Simulation summary

Within DD-PBE0 + transition-state theory with r2SCAN prefactors, O-vacancy defect in an a-Ga-Zn-O film composition of Ga:Zn = 1:2 (atomic) (N = 156 atoms, sample 1) (remark: a learned potential made the glass; not checked against measurements) is found to have a log₁₀ Dq (cm² s⁻¹), q = +2, at 100 °C of -21.6, a log₁₀ Dq (cm² s⁻¹), q = +2, at 200 °C of -17.3, a log₁₀ Dq (cm² s⁻¹), q = +2, at 300 °C of -14.4 and a log₁₀ Dq (cm² s⁻¹), q = +2, at 400 °C of -12.5.
Ag_i migration in MgO (path: the lowest for long-range travel, charge +1) was studied in GGA-PBEsol (remark: not checked against measurements), where its barrier height for migration equals 0.09 eV.
Within PBEsol ΔSCF on r2SCAN+rVV10 geometries, a C atom (bonded to H, 2 C and Ru; one of 5 alike) of intact adsorbed RuCpEt(CO)2 on bare (110)-oriented molybdenum surface (coverage 0.89 × 10¹⁴ cm⁻²) (remark: its lab check passed, but had no case like this) is found to have a C 1s core-level binding energy relative to EF (calibrated against one experimental peak) of 284.83 eV.
gaseous TiCp(NH2)2⁻ (triplet, anion of: diamido(cyclopentadienyl)titanium) was studied in ωB97X-D3(BJ), where its shortest distance from the central titanium atom to a ligand carbon atom equals 2.377 Å, its max. central atom-ligand distance d(Ti-C) equals 2.445 Å, its distance between the central Ti atom and a coordinating N atom equals 2.036 Å, its Cp-Ti-N angle (min.) equals 128 deg, its widest Cp-Ti-N bond angle equals 130 deg and its θ(N–Ti–N) equals 102 deg.
Within r2SCAN+rVV10 with HSE06 band edges, Cl on N's site in h-BN (P63/mmc) (remark: a further charge may be stable) is found to have a maximum stable charge state of 2 e and a lowest stable defect charge state of -2 e.
Ge–O bond breaking by HF(aq) in the oxide of SiGe modeled as a Ge(OH)3-OSiH3 cluster (3 extra explicit H2O, [etchant] = 1 M, associative pathway) was studied in r2SCAN-D4/SMD//B3LYP-D4 (remark: this method missed its lab check), where its Gibbs free energy of activation ΔG‡ at 25 °C for the greatest climb from the reactants or any previously reached minimum equals 25.5 kJ mol⁻¹ and its log10 of the reaction rate per bond in 1/s from the Eyring equation at 25 °C with 1 M etchant equals 8.3.
Te-doped Si (Fd-3m, 7.7×10²⁰ cm⁻³, 1.56 at.% substitutional Te) (periodic charge-neutral doping, pristine r2SCAN lattice constants, SOC not included) was studied in LAK on r2SCAN geometries (remark: the same calculation in HSE06 missed its lab check), where its optical effective mass of the undoped host in the rigid-band approximation at the same electron concentration equals 0.388 mₑ and its rigid-band unscreened plasma energy of the pristine host at equal electron density equals 2.35 eV.
Within r²SCAN, C_i migration in Si (path: the lowest for long-range travel, charge 0) (remark: this method missed its lab check) is found to have a volume of migration, defined as +∂Em/∂p of -4.9 Å3, a minimum ∂Em/∂ε_biax over orientations, (001) plane, tensile strain positive of -91 meV/%, a dE_m/dε for in-plane biaxial strain, (001) plane (ε > 0 in tension, max. over orientations) of 102 meV/%, a minimum strain derivative of the migration barrier over orientations, uniaxial stress along [110] (tensile strain positive) of -53 meV/% and a largest (most positive) strain coefficient of the migration energy among orientations, under uniaxial tension along [110] of 92 meV/%.
Rh on Si's site in beta-Si3N4 (P63/m) (in its lowest form at each charge) was studied in HSE (remark: the supercell may bias an open shell's anisotropy; not checked against measurements), where its slope of defect formation energy vs. (001) biaxial tensile strain, charge state -1, Fermi level at VBM equals -161 meV/%, its dE_f/dε for uniaxial stress ∥ [100] (ε > 0 in tension, q = -1, EF = E_VBM, min. over orientations) equals -165 meV/% and its upper limit over orientations of the formation energy vs. tensile strain slope, uniaxial stress along [100], charge -1, Fermi energy at the valence band edge equals 21 meV/%.
Within PBEsol + Landauer transport, the fcc Al(111)/Al(111) interface with 3.2 × 10¹⁴ O atoms/cm² between the two sides (written bottom/top, close-packed rows ∥, the two leads aligned with each other) (remark: the same calculation in r2SCAN missed its lab check on sharp joins of pure metals; an idealized interface) is found to have a specific resistance of 0.226 fΩ m², an average reflection probability R of 25.0 % and a conductance per area from the Landauer formula of 1.107 ×10¹⁵ S/m².
An O atom (neighbours Ga at 1.84 Å (which has 4 O), Zn at 1.94 Å (4 O), In at 2.14 Å (6 O); 3.08 Å from the defect) at an O vacancy (charge +2; the missing O was bonded to 1 Ga and 2 Zn; nearest metals Ga at 2.0 Å, Zn at 2.1 Å, Zn at 2.7 Å, Ga at 3.1 Å and Ga at 3.1 Å) in melt-quenched amorphous InGaZnO4 (quench rate 3 K/ps) was studied in LAK ΔSCF on r2SCAN geometries (remark: not checked against measurements; a learned potential made the glass; the structure isn't a minimum in HSE06; includes a lasting rearrangement of the glass; without the cell's charged background, about 0.2 eV higher per unit of positive charge), where its O 1s core-level shift (CLS) from the mean O binding energy in the pristine film equals -0.25 eV.
single Mn atom on suspended single-layer 1T-HfS2 with one V_S in the top face was studied in r2SCAN+rVV10 (remark: this method missed its lab check), where its depth of the deepest binding site below the free-atom energy (positive if bound) equals 2.77 eV, its saddle-point energy for permeation relative to the free atom equals -0.52 eV, its lowest-energy-site energy with respect to bulk manganese equals 0.68 eV, its saddle-point energy for Mn permeation through the sheet, relative to bulk Mn equals 2.94 eV, its ΔE_min (ref. adatom on pristine sheet) equals -0.45 eV and its energy at the through-sheet saddle point with respect to an adatom on the defect-free sheet equals 1.80 eV.